Calculated properties

PET-MAD-S 1.6+D3(BJ) (machine-learned potential) gives xenon(IV) fluoride (I4/m) a stiffness matrix element C44 of 2.66 GPa and a Voigt-Reuss-Hill Poisson ratio ν_VRH of 0.343.